Cs2K3NaI6 (Cm, #8) | SOGGA (remark: doubtful: it includes the strain energy of another functional's geometry) | ΔH_mix relative to CsK2I3 (P-3m1) and CsNa2I3 (P-3m1): 5.033 meV per atom